Calculated properties

crystal  case  theory  remark  thermochemical onset at 0 K [eV]
gas-phase dissociative electron attachment e⁻ + Sn(OH)(Me-amd) → Sn(Me-amd) + OH⁻  Me-amd: N,N'-dimethylacetamidinato  r²SCAN-D4//ωB97X-D3(BJ)  not checked against measurements  2.21